Relaxed structures from a DFT study of Ga on Si's site next to interstitial C in SiC (P63mc)

They can include metastable forms and reference structures, such as a clean host or a free molecule. Learned potentials proposed many of the starting structures, and made any amorphous part.

A periodic cell (C201GaSi199, charge -1), relaxed in r2SCAN:
401
Lattice="15.3893 0 0 -7.6947 13.3275 0 0 0 20.1545" pbc="T T T"
Si -0.002 0.001 -0.001
Si 3.077 0.001 -0.002
Si 6.156 0.001 -0.001
Si 9.234 0.002 0.001
Si 12.31 0.002 0.001
Si -1.54 2.666 0.001
Si 1.537 2.666 -0.001
Si 4.618 2.666 -0.001
Si 7.695 2.666 0.001
Si 10.772 2.667 0.001
Si -3.079 5.331 0
Si -0.001 5.331 0
Si 3.077 5.33 0
Si 6.156 5.331 0
Si 9.233 5.331 0
Si -4.617 7.995 -0.002
Si -1.54 7.995 -0.002
Si 1.538 7.996 0
Si 4.616 7.996 0
Si 7.695 7.995 -0.002
Si 3.077 10.663 0
C 3.077 0.002 1.883
C 6.157 0.001 1.885
C 9.234 0.001 1.888
C 12.31 0.001 1.888
C 15.387 0.001 1.885
C -1.54 2.667 1.889
C 1.536 2.668 1.884
C 4.619 2.668 1.884
C 7.695 2.667 1.889
C 10.772 2.667 1.89
C -3.079 5.332 1.889
C -0.002 5.332 1.887
C 3.077 5.332 1.886
C 6.156 5.332 1.887
C 9.233 5.332 1.889
C -1.539 7.995 1.883
C 1.539 7.996 1.886
C 4.616 7.996 1.886
C 7.694 7.995 1.883
C 10.772 7.995 1.883
C -3.077 10.662 1.881
C 0.003 10.663 1.881
C 3.077 10.663 1.886
C 6.152 10.663 1.881
C 9.231 10.662 1.881
Si -0.001 1.777 2.52
Si 3.077 1.783 2.512
Si 6.155 1.777 2.52
Si 9.233 1.778 2.522
Si 12.311 1.778 2.522
Si -1.54 4.443 2.521
Si 1.538 4.444 2.518
Si 4.617 4.444 2.518
Si 7.694 4.443 2.521
Si 10.772 4.444 2.521
Si -3.078 7.11 2.52
Si -0.001 7.109 2.518
Si 3.077 7.108 2.518
Si 6.155 7.109 2.518
Si 9.233 7.11 2.52
Si -4.617 9.773 2.51
Si -1.535 9.773 2.51
Si 1.539 9.774 2.517
Si 4.616 9.774 2.517
Si 7.689 9.773 2.51
Si -6.157 12.44 2.515
Si -3.078 12.44 2.515
Si 0 12.439 2.518
Si 3.077 12.439 2.52
Si 6.154 12.439 2.518
C -0.001 1.776 4.414
C 3.077 1.792 4.395
C 6.156 1.776 4.414
C 9.234 1.778 4.416
C 12.31 1.778 4.416
C -1.54 4.444 4.415
C 1.537 4.447 4.409
C 4.618 4.447 4.409
C 7.695 4.444 4.415
C 10.772 4.445 4.416
C -3.078 7.111 4.415
C 0 7.109 4.411
C 3.077 7.108 4.411
C 6.154 7.109 4.411
C 9.233 7.111 4.415
C -4.617 9.77 4.394
C -1.528 9.77 4.393
C 1.541 9.772 4.409
C 4.614 9.772 4.409
C 7.683 9.77 4.393
C -6.156 12.439 4.403
C -3.078 12.439 4.403
C 0.002 12.437 4.41
C 3.077 12.438 4.413
C 6.152 12.437 4.41
Si 3.077 0.02 5.019
Si -1.538 2.665 5.041
Si 1.538 2.67 5.036
Si 4.617 2.67 5.036
Si 7.693 2.665 5.041
Si 10.772 2.667 5.04
Si -3.078 5.335 5.04
Si 0 5.334 5.037
Si 3.077 5.331 5.037
Si 6.155 5.334 5.037
Si 9.233 5.335 5.04
Si -4.617 8.004 5.04
Si -1.536 8.001 5.036
Si 1.539 7.997 5.036
Si 4.615 7.997 5.036
Si 7.691 8.001 5.036
Si -3.071 10.651 5.014
Si 0.002 10.66 5.036
Si 3.077 10.66 5.035
Si 6.153 10.66 5.036
Si 9.226 10.651 5.014
Si -1.54 13.322 5.039
Si 1.538 13.326 5.039
Si 4.616 13.326 5.039
Si 7.694 13.322 5.039
C 9.236 0 6.926
C 12.308 0 6.926
C 3.077 0.064 6.88
C -1.541 2.668 6.928
C 1.532 2.678 6.917
C 4.622 2.678 6.917
C 7.696 2.668 6.928
C 10.772 2.669 6.928
C -3.079 5.336 6.929
C -0.002 5.337 6.924
C 3.077 5.332 6.925
C 6.157 5.337 6.924
C 9.233 5.336 6.929
C -4.617 7.999 6.932
C -1.535 7.999 6.925
C 1.541 7.995 6.924
C 4.614 7.995 6.924
C 7.69 7.999 6.925
C -3.071 10.643 6.872
C 9.226 10.643 6.872
C 0.004 10.661 6.921
C 3.077 10.659 6.921
C 6.15 10.661 6.921
C -1.532 13.32 6.922
C 7.687 13.32 6.922
Si -3.075 8.903 7.543
Si 9.23 8.903 7.543
Si -4.617 11.637 7.478
Si 1.525 0.891 7.555
Si 4.63 0.891 7.555
Si 7.696 0.887 7.559
Si 10.772 0.891 7.558
Si 13.848 0.887 7.559
Si 3.077 3.55 7.553
Si 0 3.561 7.556
Si 6.155 3.561 7.556
Si 9.233 3.559 7.558
Si 12.311 3.559 7.558
Si -1.538 6.227 7.555
Si 1.54 6.219 7.556
Si 4.615 6.219 7.556
Si 7.692 6.227 7.555
Si 10.772 6.23 7.559
Si 0.005 8.889 7.555
Si 3.077 8.884 7.555
Si 6.15 8.889 7.555
Si -1.548 11.544 7.566
Si 1.542 11.548 7.556
Si 4.613 11.548 7.556
Si 7.703 11.544 7.566
C -5.29 11.663 9.222
C -3.945 11.662 9.222
C 1.416 0.965 9.415
C 4.739 0.965 9.414
C 7.729 0.902 9.454
C 10.772 0.902 9.453
C 13.815 0.902 9.454
C 3.077 3.549 9.452
C -0.019 3.583 9.453
C 6.174 3.583 9.453
C 9.239 3.571 9.454
C 12.305 3.571 9.454
C -1.537 6.226 9.453
C 1.541 6.215 9.453
C 4.613 6.215 9.453
C 7.692 6.226 9.453
C 10.772 6.247 9.455
C -3.05 8.891 9.453
C 0.02 8.879 9.456
C 3.077 8.881 9.454
C 6.135 8.879 9.456
C 9.204 8.891 9.453
C -1.371 11.551 9.465
C 1.582 11.556 9.452
C 4.572 11.556 9.452
C 7.526 11.551 9.465
Si 6.195 0.01 10.067
Si 9.248 0.005 10.075
Si 12.296 0.005 10.075
Si 15.349 0.01 10.067
Ga 3.077 0.166 10.113
Si 1.51 2.685 10.07
Si 4.644 2.686 10.07
Si 7.703 2.677 10.073
Si 10.772 2.676 10.074
Si 13.841 2.677 10.073
Si -3.081 5.347 10.074
Si -0.005 5.34 10.076
Si 3.077 5.321 10.074
Si 6.16 5.34 10.076
Si 9.236 5.347 10.074
Si -4.617 8.034 10.075
Si -1.522 7.991 10.075
Si 1.547 7.987 10.077
Si 4.608 7.987 10.077
Si 7.677 7.991 10.075
Si -2.828 10.625 10.143
Si 8.982 10.626 10.143
Si 0.087 10.656 10.086
Si 3.077 10.659 10.079
Si 6.067 10.656 10.086
C 6.163 0 11.968
C 9.238 0.001 11.968
C 12.306 0.001 11.968
C 15.381 0 11.968
C -1.542 2.669 11.966
C 1.537 2.664 11.969
C 4.617 2.664 11.969
C 7.697 2.669 11.966
C 10.772 2.671 11.966
C -3.079 5.338 11.966
C 0 5.332 11.968
C 3.077 5.326 11.968
C 6.154 5.332 11.968
C 9.233 5.338 11.966
C -4.617 8.007 11.964
C -1.531 7.997 11.971
C 1.543 7.992 11.971
C 4.612 7.992 11.971
C 7.686 7.997 11.971
C -3.049 10.658 12.001
C 0.021 10.655 11.981
C 3.077 10.657 11.974
C 6.133 10.655 11.981
C 9.203 10.658 12.001
C -4.617 13.315 12.078
Si -0.002 1.776 12.594
Si 3.077 1.771 12.617
Si 6.157 1.776 12.594
Si 9.234 1.779 12.594
Si 12.31 1.779 12.594
Si -1.54 4.445 12.595
Si 1.538 4.437 12.597
Si 4.616 4.437 12.597
Si 7.695 4.445 12.595
Si 10.772 4.448 12.594
Si -3.077 7.115 12.595
Si 0.004 7.104 12.6
Si 3.077 7.1 12.599
Si 6.151 7.104 12.6
Si 9.231 7.115 12.595
Si -4.617 9.781 12.588
Si -1.516 9.766 12.623
Si 1.547 9.767 12.609
Si 4.607 9.767 12.609
Si 7.671 9.766 12.623
Si -6.162 12.446 12.614
Si -3.072 12.446 12.614
Si 0.005 12.438 12.598
Si 3.077 12.437 12.599
Si 6.15 12.438 12.598
C -0.002 1.777 14.495
C 3.077 1.786 14.512
C 6.156 1.777 14.495
C 9.234 1.778 14.492
C 12.31 1.778 14.492
C -1.54 4.444 14.492
C 1.538 4.443 14.495
C 4.617 4.443 14.495
C 7.695 4.444 14.492
C 10.772 4.445 14.492
C -3.078 7.112 14.492
C 0.001 7.106 14.497
C 3.077 7.104 14.497
C 6.153 7.106 14.497
C 9.232 7.112 14.492
C -4.617 9.78 14.49
C -1.529 9.769 14.51
C 1.543 9.769 14.503
C 4.612 9.769 14.503
C 7.683 9.769 14.51
C -6.168 12.436 14.512
C -3.067 12.436 14.512
C 0.004 12.438 14.497
C 3.077 12.437 14.496
C 6.151 12.438 14.497
Si 3.077 -0.001 15.116
Si 6.159 0 15.122
Si 9.234 0 15.116
Si 12.31 0 15.116
Si 15.384 0 15.122
Si -1.54 2.666 15.114
Si 1.537 2.667 15.121
Si 4.618 2.667 15.121
Si 7.694 2.666 15.114
Si 10.772 2.667 15.114
Si -3.078 5.333 15.114
Si 0 5.33 15.116
Si 3.077 5.328 15.117
Si 6.155 5.33 15.116
Si 9.233 5.333 15.114
Si -4.617 8.002 15.113
Si -1.536 7.994 15.122
Si 1.54 7.993 15.12
Si 4.614 7.993 15.12
Si 7.691 7.994 15.122
Si -3.074 10.663 15.121
Si 0.006 10.662 15.123
Si 3.077 10.661 15.122
Si 6.149 10.662 15.123
Si 9.229 10.663 15.121
C 3.077 0 17.008
C 6.159 0.002 17.01
C 9.234 0.002 17.006
C 12.31 0.002 17.006
C 15.385 0.002 17.01
C -1.541 2.667 17.005
C 1.536 2.666 17.01
C 4.619 2.666 17.01
C 7.696 2.667 17.005
C 10.772 2.667 17.004
C -3.079 5.332 17.004
C -0.001 5.33 17.006
C 3.077 5.33 17.007
C 6.156 5.33 17.006
C 9.233 5.332 17.004
C -4.617 7.997 17.003
C -1.539 7.994 17.009
C 1.539 7.995 17.009
C 4.616 7.995 17.009
C 7.694 7.994 17.009
C -3.078 10.66 17.009
C 0.002 10.663 17.011
C 3.077 10.663 17.01
C 6.153 10.663 17.011
C 9.232 10.66 17.009
Si 1.538 0.888 17.637
Si 4.617 0.888 17.637
Si 7.696 0.89 17.638
Si 10.772 0.89 17.636
Si 13.848 0.89 17.638
Si -0.002 3.554 17.637
Si 3.077 3.553 17.637
Si 6.157 3.554 17.637
Si 9.233 3.555 17.635
Si 12.31 3.555 17.635
Si -1.54 6.218 17.636
Si 1.538 6.218 17.637
Si 4.616 6.218 17.637
Si 7.694 6.218 17.636
Si 10.772 6.22 17.634
Si -3.078 8.884 17.637
Si 0 8.885 17.637
Si 3.077 8.885 17.638
Si 6.154 8.885 17.637
Si 9.233 8.884 17.637
Si -4.617 11.551 17.636
Si -1.539 11.551 17.637
Si 1.54 11.553 17.638
Si 4.615 11.553 17.638
Si 7.693 11.551 17.637
C 1.538 0.889 19.531
C 4.617 0.889 19.531
C 7.696 0.89 19.532
C 10.772 0.891 19.531
C 13.848 0.89 19.532
C -0.002 3.555 19.531
C 3.077 3.554 19.531
C 6.157 3.555 19.531
C 9.234 3.555 19.531
C 12.31 3.555 19.531
C -1.54 6.218 19.53
C 1.538 6.219 19.531
C 4.617 6.219 19.531
C 7.695 6.218 19.53
C 10.772 6.219 19.529
C -3.078 8.884 19.53
C 0 8.885 19.531
C 3.077 8.885 19.532
C 6.155 8.885 19.531
C 9.233 8.884 19.53
C -4.617 11.551 19.529
C -1.538 11.551 19.53
C 1.54 11.553 19.531
C 4.615 11.553 19.531
C 7.693 11.551 19.53
Si -6.157 10.663 20.151
Si -3.078 10.663 20.151
Si 0.001 10.664 20.152
Si 6.154 10.664 20.152
